DFT results

A Ga atom (neighbours O at 1.85, 1.89 and 1.98 Å; nearest metal Ga at 3.14 Å; 2.42 Å from the defect) with the most spin in its sphere at an O vacancy with one H 3.4 Å away (charge 0; as H on metal; the missing O was bonded to 3 Ga; the metals nearest to the vacant site are Ga at 2.2 Å, Ga at 2.4 Å, Ga at 2.6 Å, Ga at 3.1 Å and Ga at 3.3 Å) in Ga$_2$O$_3$ in the amorphous state was studied in r2SCAN (remark: not checked against measurements; a learned potential made the glass; this method's Ga and In couplings were 30 to 70% too small in two measured radicals; the isotropic part lacks core polarization; this form is never the stable one in HSE06), where its Fermi contact term of the ⁶⁹Ga nucleus equals 4530 MHz, its ⁶⁹Ga principal hyperfine coupling (smallest in magnitude) equals 4445 MHz, its ⁶⁹Ga hyperfine tensor eigenvalue of second-largest magnitude equals 4446 MHz and its ⁶⁹Ga hyperfine principal value (largest in magnitude) equals 4699 MHz.
Within r2SCAN, W replacing Mo at the (114)[1$\bar{1}$0] STGB in C11b MoSi$_2$ (solute on the Mo site 2.1 Å away from the interface plane, boundary area of 0.81 nm² per solute atom) (remark: not checked against measurements) is found to have a solute binding energy relative to a substitutional site in bulk MoSi$_2$, negative if bound of 0.07 eV.